Computed values

crystal & space group & system & theory & remark & electron effective mass [m₀] \\
\hline
Pb3MgZnSn3S8 & Cm, no. 8 & - & DFT-r2SCAN & - & 0.31 \\
SnGeS3 & P21/c, no. 14 & 2D sheet, 1 layer & DFT-HSE06 & - & 0.46 \\
Sc2Ag2CrW3O16 & P-4m2, no. 115 & - & MS0 & doubtful & 4.57 \\
AlSiTe & R-3m, no. 166 & 2D sheet, 2 layers & HISS+SOC & - & 1.07 \\
SrPb2Te3 & Immm, no. 71 & - & DFT (LDA) & - & 0.15 \\
MgCdHgTe3 & Cm, no. 8 & - & DFT (LDA) & - & 0.05 \\
ZnP2 (zinc diphosphide) & Pna21, no. 33 & - & r²SCAN+D3(BJ) & - & 0.48 \\
Hf3Zr2Se10 & C2/m & - & r²SCAN+D3(BJ)-ATM & doubtful & 0.52 \\
La2VAsO8 & I-4m2, no. 119 & - & DFT-r2SCAN & - & 2.35 \\
Hf2N2Se & Immm, no. 71 & - & DFT-r2SCAN & doubtful & 0.45 \\
Zn3Al2Te6 & R3, no. 146 & - & DFT-PBEsol & - & 0.17 \\
Sr5S4Se & C2/m & - & TM & doubtful & 0.41 \\